DFT results

Compound	System	Functional	Remark	Initial-state O 1s binding-energy shift (relative to its element's mean in the defect-free film) [eV]	Initial-state O 1s binding-energy shift (relative to the same atom without the defect) [eV]
amorphous form of InGaZnO4	O atom (bonded to 1 In, 1 Ga and 1 Zn; 2.76 Å from the defect) at an O vacancy holding two H (charge 0; as two H on metals; the missing O was bonded to 2 In and 1 Ga; nearest metals In at 2.0 Å, Ga at 2.0 Å, In at 2.9 Å, Ga at 3.6 Å and Ga at 3.9 Å)	r2SCAN	not checked against measurements; a learned potential made the glass; includes a lasting rearrangement of the glass; with the core hole its sign may differ	-0.41	0.13